Within r²SCAN, CrHf5 (Cmmm, #65) (lattice fixed to that of Ti5Cr) is found to have an average nearest-neighbor distance of 2.630 Å and an average first-shell bond length around the Hf site of 2.923 Å.